SrRuTeO<sub>6</sub> (P312); mBJ; hole effective mass m<sub>h</sub>* harmonically averaged over directions: 3.290 m_e; largest on-site spin moment: 1.550 Bohr magnetons